DFT results

Within DFT (r2SCAN), an In atom (bonded to 5 O at 2.07 to 2.28 Å) in indium gallium oxide (amorphous, 1 In per 1 Ga) (quenched, defect-free, sample ID 8) (remark: such values missed their lab check, which had only other elements; a learned potential made the glass) is found to have a ¹¹⁵In quadrupole coupling C_Q (eQV_zz/h) of 334 MHz and an asymmetry η_Q of the quadrupole coupling tensor of 0.78.